First-principles data

formula	case	method	remark	Bader charge of Tl [e]	net spin moment [μB]
an extra Tl atom in porous organosilicate glass (SiCOH) with two methyl groups to three Si	charge +2, mean over cells' lowest sites	r²SCAN	the glass is a bond-switching model	0.84	1